Within r2SCAN, NaLiThN2 (P3m1) is found to have a magnetic moment of 0.00 μB/atom.

In experiments on MnFe2O4 (Fd-3m), the saturation moment per atom is 0.714 μB (extrapolated to 0 K). Within r2SCAN, MnFe2O4 (Cm) is found to have a magnetic moment of 0.58 μB/atom.

LaAuSe2 (Pa-3) was studied in r2SCAN+rVV10, where its magnetic moment equals 0.00 μB/atom.

Within r2SCAN+U+rVV10, BaMnO2 (Pna21) is found to have a magnetic moment of 0.00 μB/atom.

Within PBE, ZrVW (Cmcm) is found to have a magnetic moment of 0.00 μB/atom.

Within r2SCAN, ZnGeS2 (P63mc) is found to have a magnetic moment of 0.00 μB/atom.

KCr3S3 (P6_3/m) was studied in r2SCAN, where its magnetic moment equals 0.00 μB/atom.

LaMnO3 (Imma) was studied in r2SCAN, where its magnetic moment equals 0.80 μB/atom.

In experiments on MnCr2S4 (Fd-3m), the saturation moment per atom is 0.171 μB (spinel, 1.5 K, extrapolated to zero field, magnetization). spinel MnCr2S4 (Fd-3m) was studied in PBE, where its magnetic moment equals 0.14 μB/atom.

Mn3Fe3SiAs2 (P-62m) was studied in r2SCAN, where its magnetic moment equals 1.56 μB/atom.

MgSe (P4_2/mnm) was studied in r2SCAN, where its magnetic moment equals 0.00 μB/atom.

Within r2SCAN, LiGaSi2O6 (P21/c) is found to have a magnetic moment of 0.00 μB/atom.

monoclinic Ni4B3 was studied in PBE, where its magnetic moment equals 0.00 μB/atom.

CuNpO4 (P2_1/c) was studied in r2SCAN, where its magnetic moment equals 0.00 μB/atom.

Within r2SCAN+rVV10, Ca7N (P-3m1) is found to have a magnetic moment of 0.00 μB/atom.

Within r2SCAN, GdOF (Cm) (remark: the magnetic order is undecided) is found to have a magnetic moment of 0.00 μB/atom.

Within r2SCAN+rVV10, Rb2NbBr4F2 (C2/m) is found to have a magnetic moment of 0.00 μB/atom.

Rb2KInF6 (Fm-3m) was studied in PBE0, where its magnetic moment equals 0.00 μB/atom.

Within HSE06, Cu6TaNbS8 (P-4m2) is found to have a magnetic moment of 0.00 μB/atom.

Within r2SCAN+rVV10, Li2MnI6 (R-3) is found to have a magnetic moment of 0.33 μB/atom.

CsFeO2 (I-42d) was studied in PBE, where its magnetic moment equals 0.00 μB/atom.

Within r2SCAN, MoIr3 (Pm-3m) is found to have a magnetic moment of 0.10 μB/atom.

Within PBE, Li5Co2Al3 (P4/mmm) is found to have a magnetic moment of 0.03 μB/atom.

LiVTcO5 (P-1) was studied in r2SCAN+U, where its magnetic moment equals 0.00 μB/atom.

Sr(OH)Br (P213) was studied in r2SCAN+rVV10, where its magnetic moment equals 0.00 μB/atom.

Within HSE06, RbPaS3 (Pm-3m) is found to have a magnetic moment of 0.00 μB/atom.

Within PBE, LiRhGe (P4/nmm) is found to have a magnetic moment of 0.00 μB/atom.

Within r2SCAN, TiCrH4 (R-3m) is found to have a magnetic moment of 0.00 μB/atom.

Within r2SCAN+rVV10, MnH2 (P-3m1) is found to have a magnetic moment of 0.00 μB/atom.

Ca4Al2Si2O11 (C2) was studied in r2SCAN, where its magnetic moment equals 0.00 μB/atom.

Within r2SCAN+rVV10, ThZr2I6 (P6_3/mcm) is found to have a magnetic moment of 0.00 μB/atom.

Within vdW-DF-cx, TlOsO3 (R-3) is found to have a magnetic moment of 0.00 μB/atom.